First-principles data

DFT-PBEsol gives Zn$_{2}$Sn$_{2}$BiAsSb$_{2}$ (P1) a longest distance from Sn to its first shell of neighbours of 2.885 Å.

DFT-r2SCAN gives SnGe (C2/m) (+0.8% biaxial strain in the (001) plane) a longest distance from Sn to its first shell of neighbours of 2.839 Å and a strain normal to the (001) plane of -0.527 %.